DFT results

According to r2SCAN, Al at infinite dilution in orthorhombic ScNbB4 (scandium niobium boride) in #71 (remark: it replaces Nb) has a solution energy E_sol at solute saturation of 0.15 eV and a solute relaxation volume of -1.8 Å³ per solute atom. At the r2SCAN level, Mg at infinite dilution in layered perovskite SRO214 (remark: it replaces Ru) shows a solution energy E_sol at solute saturation of 0.13 eV and a solute relaxation volume of 1.9 Å³ per solute atom.